Simulation summary

Calculations on SrMgZrPt2 (space group I-4m2) (on the lattice of SrMgTiPt2) with BEEF-vdW yield a density of electronic states g(E) within roughly 0.2 eV on either side of the Fermi level of 0.788 states/eV per atom. Calculations on Ga4NAs2P (space group P3m1) with SCAN+rVV10 yield a volume of 19.0 Å3/atom. With PBEsol, we obtain for GaIn3NSb3 (space group Pm) (remark: without LO-TO splitting) a maximum zone-center phonon frequency (no LO-TO splitting) of 462 cm^-1. With r2SCAN, we obtain for In2SnO5 (space group Cmcm) a ρ of 6.286 g/cm^3, an average nearest-neighbor distance of 2.066 angstrom, a cell length a of 4.019 angstrom, a cell length b of 10.73 angstrom, a c-axis length of 10.50 angstrom and an average distance from the Sn site to its 6 nearest neighbors of 2.081 angstrom.